Simulation summary

Within r2SCAN+rVV10, the reaction Hf-O + HBr → Hf-Br + H-O of one molecule with one Hf-O bond in glassy HfSiO4 (at one 2.01 Å bond picked for a low transition state, with the attacked Hf bonded to 6 O, and the leaving O to 1 Si and 1 Hf at an angle of 103° to the bond, in the product) (remark: a learned potential made the glass; other bonds change too; the molecule falls apart with no barrier; the attacked bond doesn't fully break) is found to have an internuclear distance r between the attacked hafnium and the leaving oxygen of 2.31 Å, a d(Hf–Br) between the attacked atom and the Br from the molecule of 2.92 Å, a Br(molecule)–H(transferred) distance of 2.21 Å and a d(O_leaving–H_transferred) of 0.98 Å.
The reaction Hf-O + HF → Hf-F + H-O of one molecule with one Hf-O bond in amorphous La2Hf2O7 (at one 2.03 Å bond picked for a low transition state, with the attacked Hf bonded to 6 O, and the leaving O to 1 Hf and 3 La at angles of 87°, 95° and 96° to the bond, in the product) was studied in r2SCAN+rVV10 (remark: a learned potential made the glass; other bonds change too; the molecule falls apart with no barrier; the attacked bond doesn't fully break), where its internuclear distance r between the attacked hafnium and the leaving oxygen equals 2.38 Å, its d(Hf–F) between the attacked atom and the F from the molecule equals 2.26 Å, its F(molecule)–H(transferred) distance equals 2.15 Å and its d(O_leaving–H_transferred) equals 0.97 Å.